{"formula": "C15Bi2O15W3", "sg": "P-1, no. 2", "case": "pressure: 2 GPa", "xc": "r2SCAN+rVV10", "remark": "without LO-TO splitting", "highest Γ-point phonon frequency [cm^-1]": 2137}
{"formula": "yttrium nickel telluride (Y5NiTe4)", "sg": "I4/m, no. 87", "xc": "r2SCAN meta-GGA", "remark": "without LO-TO splitting", "highest Γ-point phonon frequency [cm^-1]": 198}
{"formula": "lithium scandium arsenide (Li3ScAs2)", "sg": "P-3m1, no. 164", "xc": "HSE06 hybrid DFT", "remark": "without LO-TO splitting", "highest Γ-point phonon frequency [cm^-1]": 476}
{"formula": "HgSn4S2Te3", "sg": "I4/mmm", "xc": "GGA-PBEsol", "remark": "without LO-TO splitting", "highest Γ-point phonon frequency [cm^-1]": 215}